Pr2Th3(0001) in R-3m was studied in r2SCAN+rVV10, where its γ_surf equals 0.9 J m⁻².
Within r2SCAN meta-GGA, a (114)-oriented surface of pentaniobium trisilicide (Nb5Si3) in I4/mcm is found to have a γ_surf of 2.6 J m⁻².
Within r2SCAN meta-GGA, AuInO2(21-30) in P63/mmc is found to have a γ_surf of 1.0 J m⁻².
Within r2SCAN meta-GGA, Sr2ScSbO6(001) in P21/c is found to have a γ_surf of 1.3 J m⁻².